With r²SCAN, we obtain for the (110) surface of FeIr2 (Immm) a work function of 5.27 eV.

With r²SCAN, we obtain for Ba<sub>2</sub>IrAu<sub>2</sub>(010) surface (No. 63) a surface energy of 0.45 J/m2.

Calculations on MgNiTi<sub>3</sub>SnO<sub>10</sub> (No. 2) with HSE yield a calculated band gap of 3.91 eV.

With r²SCAN, we obtain for HgZn<sub>2</sub>Be<sub>3</sub>Te<sub>6</sub> (No. 26) a magnetic moment of 0.00 μB/atom.

Calculations on YGeTe(001) surface (No. 129) with optB86b-vdW yield a work function of 5.50 eV.

Calculations on KSnO(AsO4) (Pna21) with HSE yield a calculated band gap of 4.27 eV.

With r²SCAN, we obtain for YRhO<sub>3</sub>(012) surface (No. 62) a surface energy of 2.11 J/m2.

Calculations on Li<sub>6</sub>Ir<sub>7</sub>Te<sub>14</sub> (No. 164) with r2SCAN+D4 yield a density of 8.99 g/cm³, an energy above competing phases of 44 meV/atom and a states at Fermi level of 0.10 per eV per atom.